Formula & Space group & Functional & Softest optical mode frequency at q = 0 (negative if unstable) [cm⁻¹] \\
\hline
LaAuSb & P3m1 & DFT-PBEsol & 66.50 \\